DFT results

When K2Ag2HfTe4 (space group C222) is calculated with r2SCAN+rVV10 shifted to the HSE06 gap, the theoretical onset above band gap is 0.50 eV, the onset of direct absorption at 10 per μm is 2.89 eV, the direct absorption at 589 nm is 0.00 per μm and the efficiency of an ideal solar cell 0.5 μm thick by direct absorption is 12.3 %.

We ran r2SCAN shifted to the HSE06 gap + spin-orbit coupling on BiRbSe2 (space group R-3m, #166) and found that its theoretical onset above band gap is 0.39 eV, its onset of direct absorption at 10 per μm is 1.83 eV, its direct absorption at 589 nm is 19 per μm and its efficiency of an ideal solar cell 0.5 μm thick by direct absorption is 21.3 %.

We ran r2SCAN+rVV10 shifted to the HSE06 gap on NaS6Sb2U (space group R3, #146) and found that its theoretical onset above band gap is 0.17 eV, its onset of direct absorption at 10 per μm is 2.47 eV, its direct absorption at 589 nm is 0.42 per μm and its efficiency of an ideal solar cell 0.5 μm thick by direct absorption is 18.1 %.

We ran r2SCAN+U shifted to the HSE06 gap on Mn4O15Si5 (space group P-1, #2) and found that its theoretical onset above band gap is 0.19 eV, its onset of direct absorption at 10 per μm is 5.03 eV, its direct absorption at 589 nm is 0.00 per μm and its efficiency of an ideal solar cell 0.5 μm thick by direct absorption is 7.2 %.

When NdYBr3 (space group C2/m) is calculated with r2SCAN+rVV10 shifted to the HSE06 gap (remark: 4f levels left out), the theoretical onset above band gap is 0.18 eV, the onset of direct absorption at 10 per μm is 1.35 eV, the direct absorption at 589 nm is 17 per μm and the efficiency of an ideal solar cell 0.5 μm thick by direct absorption is 27.2 %.

When BaLaMnO6Sn (space group Cm, #8) is calculated with r2SCAN+U shifted to the HSE06 gap, the theoretical onset above band gap is 0.58 eV, the onset of direct absorption at 10 per μm is 2.90 eV, the direct absorption at 589 nm is 0.00 per μm and the efficiency of an ideal solar cell 0.5 μm thick by direct absorption is 6.7 %.

We ran r2SCAN+rVV10 shifted to the HSE06 gap on Cs3PuSe6Y2 (space group C2/m, #12) and found that its theoretical onset above band gap is 0.68 eV, its onset of direct absorption at 10 per μm is 4.12 eV, its direct absorption at 589 nm is 0.00 per μm and its efficiency of an ideal solar cell 0.5 μm thick by direct absorption is 3.3 %.

We ran r2SCAN+rVV10 shifted to the HSE06 gap on kawazulite (Bi2SeTe2) and found that its theoretical onset above band gap is 0.41 eV, its onset of direct absorption at 10 per μm is 1.56 eV, its direct absorption at 589 nm is 45 per μm and its efficiency of an ideal solar cell 0.5 μm thick by direct absorption is 18.2 %.

When Cs2TeI4Cl2 (space group I4/mmm) is calculated with r2SCAN+rVV10 shifted to the HSE06 gap, the theoretical onset above band gap is 0.48 eV, the onset of direct absorption at 10 per μm is 2.44 eV, the direct absorption at 589 nm is 0.00 per μm and the efficiency of an ideal solar cell 0.5 μm thick by direct absorption is 11.1 %.

When As3Cd2I (space group C2/c, #15) is calculated with r2SCAN+rVV10 shifted to the HSE06 gap, the theoretical onset above band gap is 0.43 eV, the onset of direct absorption at 10 per μm is 2.21 eV, the direct absorption at 589 nm is 7.6 per μm and the efficiency of an ideal solar cell 0.5 μm thick by direct absorption is 18.4 %.

We ran r2SCAN+rVV10 shifted to the HSE06 gap on Cs2S10Sb2Sn3 (space group P2_1/c, #14) and found that its theoretical onset above band gap is 0.12 eV, its onset of direct absorption at 10 per μm is 3.08 eV, its direct absorption at 589 nm is 0.00 per μm and its efficiency of an ideal solar cell 0.5 μm thick by direct absorption is 7.5 %.

When Rb3CuMg2Br9 (space group C2/m) is calculated with r2SCAN+rVV10 shifted to the HSE06 gap, the theoretical onset above band gap is 0.31 eV, the onset of direct absorption at 10 per μm is 1.97 eV, the direct absorption at 589 nm is 14 per μm and the efficiency of an ideal solar cell 0.5 μm thick by direct absorption is 26.1 %.

When Sr5Ti2N6 (space group C2/c) is calculated with r2SCAN shifted to the HSE06 gap, the theoretical onset above band gap is 0.32 eV, the onset of direct absorption at 10 per μm is 3.44 eV, the direct absorption at 589 nm is 0.00 per μm and the efficiency of an ideal solar cell 0.5 μm thick by direct absorption is 5.0 %.

When CsF6NpRb2 (space group C2/m, #12) is calculated with r2SCAN shifted to the HSE06 gap, the theoretical onset above band gap is 2.30 eV, the onset of direct absorption at 10 per μm is 4.76 eV, the direct absorption at 589 nm is 0.041 per μm and the efficiency of an ideal solar cell 0.5 μm thick by direct absorption is 2.8 %.

When Ga2S3 (space group Cm, #8) is calculated with r2SCAN+rVV10 shifted to the HSE06 gap, the theoretical onset above band gap is 0.27 eV, the onset of direct absorption at 10 per μm is 4.52 eV, the direct absorption at 589 nm is 0.00 per μm and the efficiency of an ideal solar cell 0.5 μm thick by direct absorption is 4.8 %.

When O6PoPtRa (space group P312, #149) is calculated with r2SCAN shifted to the HSE06 gap, the theoretical onset above band gap is 0.39 eV, the onset of direct absorption at 10 per μm is 2.68 eV, the direct absorption at 589 nm is 0.00 per μm and the efficiency of an ideal solar cell 0.5 μm thick by direct absorption is 7.6 %.